Computed values

We ran r²SCAN on fcc iridium(111) / fcc aluminum(111) (lowest layer listed first, strain within 1.9%, close-packed rows parallel) (remark: this method missed its lab check; an idealized interface) and found that its work of adhesion between the lower Ir and the upper Al is 5.15 J m-2.
We ran ωB97M-V//ωB97X-D3(BJ) on the gas-phase dissociation GaF(OH)⁺ → Ga(OH)⁺ + F (remark: not checked against measurements) and found that its ΔE of dissociation at 0 K is 4.27 eV.